Computed values

Formula; Case; Method; Remark; Result
elementary step H2O(ad) → OH(ad) + H(ad) on acac-modified Ir(111) (ligand density 3.1 nm⁻²); 1.61 nm² cell, acac: acetylacetonate; RPBE//rev-vdW-DF2; "the layer has a lower arrangement that the search missed; the barrier may be too high, as the path starts above the reactants' lowest state; counts from the reactant's rearranged layer; the top may be too high, as its layer is in a higher form than the reactant's; the search may have missed a lower arrangement of the layer; any barrier to entering the layer is left out; the top lies below the separated reactants or products"; energy of the transition state relative to the gas-phase reactant 0.64 eV
the reaction Rh(acac)3* → Rh(CH3C(O)CHC(CH2)O)(acac)2* + H* on Rh(111) precovered with 11.4 Al per nm²; 1.57 nm² cell, acac: acetylacetonate; RPBE//rev-vdW-DF2; "the layer has a lower arrangement that the search missed; the surface itself rearranges; the search may have missed a lower arrangement of the layer"; "energy of the transition state relative to the gas-phase reactant 0.67 eV; energy of the transition state less that on the clean surface, both relative to the gas -1.39 eV"
surface reaction MoO2I2_ads → MoO2I_ads + I_ads on single-crystal Mo(111); -; rev-vdW-DF2; "this method missed its lab check; it probably has a faster way to split"; energy of the transition state relative to the gas-phase reactant -6.79 eV
adsorbed Ru(acac)2(CO)2 → adsorbed Ru(acac)(CO)2 + adsorbed acac on Ru(10-15) pre-covered by H at 8.9 nm⁻²; 1.69 nm² cell, acac: acetylacetonate; optB88-vdW//rev-vdW-DF2; "the same calculation in rev-vdW-DF2 missed its lab check on clean surfaces' barriers; the barrier may be too high, as the path starts above the reactants' lowest state; any barrier to entering the layer is left out; DFT didn't follow the whole path"; energy of the transition state relative to the gas-phase reactant -1.80 eV
reaction Ti(C6H6)2* → Ti(cyclo[CCHCHCHCHCH])(C6H6)* + H* on Si-terminated C54-TiSi2(111) precovered with 5.5 I per nm²; 1.82 nm² cell; optB88-vdW//rev-vdW-DF2; "the same calculation in rev-vdW-DF2 missed its lab check on clean surfaces' barriers; the barrier may be too low, as DFT didn't follow the whole path; any barrier to entering the layer is left out"; energy of the transition state relative to the gas-phase reactant -0.50 eV
cleavage of adsorbed SiH3N(CH3)2 to adsorbed SiH2N(CH3)2 plus adsorbed H on Ru/Si-terminated CsCl-type RuSi(110) precovered to 6.2 CO per nm²; 0.97 nm² cell; RPBE//rev-vdW-DF2; the surface itself rearranges; "energy of the transition state relative to the gas-phase reactant 0.98 eV; energy of the transition state less that on the clean surface, both relative to the gas 1.71 eV"